Computed values

At the PW91 level, Cd3ZnSe4 (P3m1) (+4.5% uniaxial strain along [11-20], other dimensions held) shows a theoretical bandgap energy of 0.56 eV.
At the GGA-PBE level, orthorhombic Mo2 W1 (Fmmm) (+2% uniaxial strain along [010], other dimensions held) shows an electronic DOS in a window of about ±0.2 eV centered on the Fermi energy of 0.587 states/eV per atom, an energy relative to the unstrained structure of 7.783 meV atom⁻¹ and a uniaxial stress (tension positive) of 8.070 GPa.
At the PET-OMAD-S (machine-learned potential) level, tetragonal O5 Sn1 W1 (I4mm) (remark: without LO-TO splitting) shows a highest optical phonon frequency at Γ of 1008 cm-1.
At the r²SCAN level, a freestanding sheet of Se2 Zr1 shows a mean 2D Young's modulus of 68.15 N/m.